Calculated properties

Crystal & Symmetry & Functional & Result \\
\hline
cesium rubidium iridium hydride (CsRb₂IrH₆) & Fm-3m, no. 225 & r²SCAN & electron density of states mass 2.2 m_e; effective density of conduction states at 300 K 8.3e+19 per cm³; distance to the next conduction band 0.00 eV; distance to the next valence band 0.00 eV \\
BiSrBaSbO₆ & R3, no. 146 & r²SCAN & electron density of states mass 0.87 m_e; effective density of conduction states at 300 K 2e+19 per cm³; distance to the next conduction band 1.91 eV; hole mass 1.0 m_e; hole density of states mass 3.5 m_e; effective density of valence states at 300 K 1.7e+20 per cm³ \\
rubidium potassium uranium telluride (Rb₃KU₂Te₆) & C2/m, no. 12 & r²SCAN+rVV10 & electron density of states mass 8.9 m_e; effective density of conduction states at 300 K 6.7e+20 per cm³; distance to the next conduction band of its spin 0.24 eV; hole mass 1.8 m_e; hole density of states mass 3.4 m_e; effective density of valence states at 300 K 1.6e+20 per cm³ \\
half-Heusler IrZrSb & - & r²SCAN & electron density of states mass 0.95 m_e; effective density of conduction states at 300 K 2.3e+19 per cm³; distance to the next conduction band 0.11 eV; hole mass 0.59 m_e; hole density of states mass 2.2 m_e; effective density of valence states at 300 K 8e+19 per cm³ \\